crystal & symmetry & system & theory & remark & result \\
\hline
Si & - & carbon interstitial defect complexed with a substitutional tellurium impurity (C_i–Te_Si), charge +2, C1 symmetry, local vibrational mode: the 4th highest of 5, mostly of atoms other than the defect's C & r2SCAN & - & harmonic wavenumber 541 cm⁻¹; harmonic frequency with ¹³C substituted for ¹²C at the defect C atom 540 cm⁻¹ \\
amorphous Si3N4 with 4.3 NH2 and 4.3 NH per nm² & - & band of the antisymmetric N-H stretch of NH2 bonded to Si (the higher in wavenumber of 2 such; one mode per cell), 1.2 nm² cell & PBEsol & such values missed their lab check in r2SCAN+rVV10; one small patch, and a learned potential made the glass & harmonic wavenumber 3508 cm⁻¹ \\
quartz (SiO2) & #154 & silicon-site zirconium complexed with silicon-site carbon (Zr_Si–C_Si), charge 0, C1 symmetry, local vibrational mode: the 2nd highest of 5, mainly a stretch of O-C, in a phonon gap & RPBE at r2SCAN's lattice & its lab check passed, but had no case like this; the structure may be metastable in r2SCAN & harmonic wavenumber 975 cm⁻¹ \\
hydroxylated monoclinic HfO2(-111) with terminal and bridging OH densities of 2.3 and 2.3 nm⁻² respectively & - & band of the Hf-O stretch of OH bonded to Hf (mixed with the torsion of OH bonded to Hf; one mode per cell) at the reacting site before the step OH* + CF3COOH → O2CCF3* + H2O, simulation cell of 1.3 nm² & r2SCAN+rVV10 & such values missed their lab check in r2SCAN+rVV10 & harmonic wavenumber 536 cm⁻¹ \\